DFT results

According to HSE06-D3(BJ)//r2SCAN+rVV10, the reaction Cl* + H* → HCl(g) (recombinative desorption) at the two atoms of one dimer (Si-Cl and Si-H) on H-covered silicon (001) surface with 2×1 periodicity, apart from the reaction site, containing one subsurface Sn atom just under the reaction site (2.36 nm² cell) (remark: r2SCAN+rVV10 missed its lab check on barriers; no saddle was found) has an activation energy E_a of 2.93 eV.
At the r2SCAN with semicore states level, an O atom (bonded to 1 In, 1 Ga and 2 Zn at 1.89 to 2.34 Å) in amorphous mixed oxide of indium, gallium and zinc in the atomic proportions 3:1:2 (defect-free, quenched sample 7) (remark: such values missed their lab check; a learned potential made the glass; the sign means little, as η is near 1) shows a nuclear quadrupole coupling constant C_Q of ¹⁷O of 2.10 MHz.
At the HSE06 on r2SCAN+rVV10 geometries level, antipolar orthorhombic (Pbca) HfO2 with La on 6.25% of the cation sites and Ta on 6.25% of the cation sites (stress-free, one quasi-random Hf28La2Ta2O64 cell) (remark: not checked against measurements) shows an energy referenced to the polar Pca21 structure of -12.2 meV per formula unit.
According to ωB97M-V//ωB97X-D3(BJ), gaseous TiCl2(NH2)2 (name: diamidodichlorotitanium) (remark: not checked against measurements) has an ionisation energy (vertical) of 9.96 eV, an adiabatic ionisation potential (AIP) of 9.20 eV, a vertical EA of 1.00 eV, an EA (adiabatic) of 1.76 eV and a VDE of the anion of 2.23 eV.
At the r2SCAN level, an O vacancy complexed with substitutional C on the Si site in quartz (SiO2) (P3_221) (charge +2) shows a Bader effective charge of an individual Si atom at a distance of 3.7 Å from the defect center of 3.24 e, a Bader effective charge of an individual Si atom at a distance of 3.9 Å from the defect center of 3.23 e, a Bader effective charge of an individual Si atom at a distance of 4.1 Å from the defect center of 3.23 e, a Bader effective charge of an individual O atom at a distance of 4.2 Å from the defect center of -1.65 e, a Bader effective charge of an individual O atom at a distance of 4.7 Å from the defect center of -1.61 e and a Bader effective charge of an individual Si atom at a distance of 5.0 Å from the defect center of 3.23 e.
At the HSE06 ΔSCF on r2SCAN geometries level, the As self-interstitial in cubic GaAs (charge +1, atom: Ga with 4 As at 2.45 to 2.51 Å, 4.2 Å from the defect) (remark: such values missed their lab check, which had only other elements; one k-point can split like atoms by about 0.3 eV) shows a binding-energy shift of the Ga 2p photoemission peak from its position in the defect-free material of 0.33 eV.
According to ωB97M-V//ωB97X-D3(BJ), the gas-phase dissociation HfCp2H2 → HfCp2H + H (remark: not checked against measurements) has a bond dissociation energy at 0 K of 3.16 eV.
According to ωB97X-D3(BJ), the abstraction reaction MoI4 + SiH3 → MoI3 + SiH3I in the gas phase has an activation entropy at 298 K and 1 bar (from separated reactants, quartet path) of -156.3 J/(mol K) and a zero-point contribution to the activation enthalpy (from separated reactants, quartet path) of 12.2 kJ/mol.
At the transition-state theory on rev-vdW-DF2//r2SCAN+rVV10 level, the reaction O-H* + GaEt3 → O-GaEt2* + C2H6 (first ligand exchange) on hydroxylated monoclinic HfO2(-111) with 2.3 terminal and 2.3 bridging OH/nm² (1.31 nm² cell) (remark: r2SCAN+rVV10 missed its lab check on barriers; a higher saddle may lie on the way; other bonds change too) shows a log10 of the rate constant in s⁻¹ from the adsorbed state at 100 °C of 4.7, a log10 of the rate constant in s⁻¹ from the adsorbed state at 200 °C of 6.4, a log10 of the rate constant in s⁻¹ from the adsorbed state at 300 °C of 7.5 and a log10 of the rate constant in s⁻¹ from the adsorbed state at 400 °C of 8.2.
According to HSE06 ΔSCF on r2SCAN+rVV10 geometries, a C atom (in C3H9Si; bonded to 3 H and Si; one of 3 alike) of the adsorbed product of the step O-H* + SiMe3(NMe2) → O-SiMe3* + HNMe2 on Si(111), with one OH on each top Si atom (coverage 0.87 per nm²) (remark: not checked against measurements; an idealized termination; the product may have lower forms) has a shift in carbon 1s binding energy from its value for C bonded to 3 H and one Si in N,N-dimethyltrimethylsilylamine vapour of -1.15 eV.
At the PBEsol level, a rutile TiO2/GeO2 (001) superlattice (3 and 1 cation planes in turn, stress-free, space group Amm2) (remark: not checked against measurements) shows a softest optical mode frequency at Γ (12 atoms per cell, LO-TO splitting not included) of 102 cm^-1 and an ω_max(Γ) (optical modes, 12-atom cell, no LO-TO splitting) of 798 cm^-1.
According to RPBE on rescaled rev-vdW-DF2 geometries, Si-terminated CoSi2(111) with one Co atom 0.7 Å below the surface replaced by Mo (remark: the same calculation in rev-vdW-DF2 missed its lab check on pure metals; the thin clean slab is slightly more stable with its upper planes slid) has an E_f(Mo_Co) vs. solid Mo and FM bulk Co of 1.48 eV.
At the LDA level, In-doped wurtzite AlN with In on 8.33% of cation sites, confined to alternate (0001) planes (stress-free, Al44In4N48 cell) shows a c-axis longitudinal speed of sound under open-circuit conditions of 10.17 km/s.
At the PBEsol on r2SCAN+rVV10 geometries level, a Pca2_1 ZrO2 (001) slab in vacuum (6 cation layers) (polar axis c, with 2 H2O taken up on each face and 1 × (H⁺ taken off on the positive face and H⁺ added on the negative face) per 27 Å² cell) (remark: not checked against measurements; sensitive to the arrangement of H) shows an electron potential energy in vacuum outside the positive polar surface minus that outside the negative one of 0.46 eV.
At the r2SCAN+rVV10 level, the reaction Si-N + NH3 → Si-NH2 + H-N of one molecule with one Si-N bond in Si36N22C28H54 model of a-SiCN:H at 39 at% H (mean over 3 typical bonds) (remark: barely checked against measurements; the glass is a bond-switching model; probably about 0.2 eV too low, to judge by coupled cluster on molecules; at some sites the attacked bond doesn't fully break; at some sites a higher saddle may lie on the way) shows a saddle-point energy (isolated molecule + pristine glass taken as zero) of 2.31 eV and an E_a (from the molecule's lowest state next to the bond) of 2.49 eV.
According to HSE06 on r2SCAN geometries, an O atom (bonded to 1 In and 2 Ga at 1.86 to 2.14 Å) in a-InGaZnO4 (cooling rate 270 K/ps) (defect-free, quenched sample 2) (remark: such values missed their lab check; a learned potential made the glass) has a nuclear quadrupole coupling constant C_Q of ¹⁷O of 5.41 MHz.